crystal  space group  system  functional  remark  result  expt.
Si4PN3  C2/m  -  HSE06  -  calculated band gap 0.78 eV  -
PdNi$_3$Au$_3$In$_3$  P3m1  -  r2SCAN+rVV10  -  density of states within about 0.4 eV of the Fermi level 0.513 states/eV per atom  -
CaCu$_4$Zn$_4$  I4/m  -  PBEsol  doubtful: the cell is unstable against strain in DFT  elastic constant C11 70.80 GPa; elastic constant C12 96.02 GPa; elastic constant C13 39.57 GPa; elastic constant C33 176.4 GPa; elastic constant C44 17.10 GPa  -
InAl$_2$C (10$\bar{1}$0)  P6$_3$/mmc  thickness t = 8.1 Å  r²SCAN  -  calculated band gap 0.00 eV  -
BaMgGa  P4/nmm  -  r²SCAN  -  volume 30.5 Å³ per atom  -
Ta5Te2  -  Nb substituting for Ta (next to 13 Ta and 1 Te) in a sheet, 1 in 20  HSE06  -  substitution energy -0.03 eV  -
SnGe8C  R3m  -  HSE06  -  density of states within about 0.2 eV of the Fermi level 0.051 states/eV per atom  -
SrZn$_3$ (100)  Pmmn  thickness t = 4.3 Å  HISS  -  calculated band gap 0.00 eV  -
NiAg8  I4/mmm  neutral H interstitial, 27-atom cell, from the pure elements  LDA  doubtful: it includes the strain energy of another functional's geometry  defect formation energy -0.34 eV  -
Ti$_7$Cu$_3$Al$_4$  P4mm  Nb incorporated on the Ti sublattice (site 3 of 7), x_Nb = 7.14%  r²SCAN  -  density of states within about 0.4 eV of the Fermi level 0.874 states/eV per atom  -
face-centered cubic Ru (110)  -  thickness t = 16.0 Å  AM05  -  work function 4.03 eV  Ru (hexagonal close packed, P63/mmc): work function = 4.71 eV
Ti$_2$WAl  Fm$\bar{3}$m  neutral W vacancy, 32-atom supercell, elemental reference states  r²SCAN  -  defect formation energy 1.20 eV  -